DFT results

amorphous InGaZnO4 of low density (4.75 g/cm³), O atom (bonded to 4 In; 2.59 Å from the defect) at an O vacancy (charge +2; the missing O was bonded to 3 In; nearest metals In at 2.4 Å, In at 2.6 Å, In at 2.9 Å, Zn at 3.1 Å and In at 4.0 Å)
functional: LAK on r2SCAN geometries
remark: such values missed their lab check; a learned potential made the glass
electric quadrupole coupling constant C_Q of the O-17 nucleus: 3.84 MHz